Computed values

When a Bi-on-Sn substitution in A15 niobium-tin (substituted fraction x = 1/8) is calculated with r2SCAN meta-GGA, the unit-cell parameter a is 5.309 angstrom, the average distance from the dopant site to its 12 nearest neighbors is 2.998 angstrom and the relative change in volume per atom is 0.400 %.
We ran DFT (PBEsol) on a thin film exposing the (111) face of tantalum dihydride (approximately 10 Å thick) and found that its unit-cell parameter a is 3.176 angstrom and its vertical height h between the lowest and highest atoms is 9.348 angstrom.
We ran HSE06 hybrid DFT on the (100) surface of Nb4Ru5Ir in P-1 (8.9 Å film) and found that its vacuum work function is 4.14 eV.
When Ta6WCo5 in Immm is calculated with DFT (PBEsol) (remark: not the ground state), the density is 14.94 g/cc, the average nearest-neighbor distance is 2.634 angstrom, the unit-cell parameter a is 4.354 angstrom, the b-axis lattice constant is 6.137 angstrom, the cell length c is 13.01 angstrom and the average distance from Ta to its 14 nearest neighbors is 2.836 angstrom.
When the Ca2PtAs2 (110) surface in C2/m (slab thickness = 7.9 Å) is calculated with r²SCAN+SOC, the vacuum work function is 4.10 eV.
When Cs5AuAs2 in R-3m is calculated with AM05, the mh* (harmonic average over directions) is 0.705 m_e.
When a P-on-Te substitution (next to 3 Ge and 3 Te) in GST124 in R-3m (substituted fraction x = 1/16) is calculated with revTPSS (remark: doubtful: it includes the strain energy of another functional's geometry), the ΔE_sub is 0.80 eV.
When FePt4Pd4 in I4/mmm is calculated with HSE06 hybrid DFT, the average DOS within approximately ±0.2 eV of the Fermi level is 0.431 states/eV per atom, the spin polarisation in the vicinity of the Fermi level is -48.77 % and the maximum local spin moment is 3.812 Bohr magnetons.
When CoNiCu4 in Cm is calculated with MACE-MPA-0 (machine-learned potential), the shear modulus (VRH average) is 56.77 GPa, the Hill Young's modulus EH is 150.7 GPa, the Poisson's ratio (Voigt–Reuss–Hill average) is 0.328, the longitudinal wave speed cL in a polycrystal is 4.999 km s⁻¹, the polycrystalline shear wave velocity is 2.531 km s⁻¹ and the Debye temperature from elastic wave velocities is 373.0 K.
When a neutral P-on-As antisite (site 4 of 5) in In4Al3P2As5 in P1 (28-atom host supercell) is calculated with r2SCAN meta-GGA, the mean outward NN displacement Δr around the defect is -0.060 angstrom and the max. displacement of host atoms is 0.063 angstrom.
We ran DFT (PBEsol) on Ni6Cu5Al in Immm and found that its calculated E_gap is 0.00 eV.
When the Mn3Pt (311) surface in Pm-3m (slab thickness = 6.5 Å) is calculated with BEEF-vdW (remark: doubtful), the vacuum work function is 4.36 eV.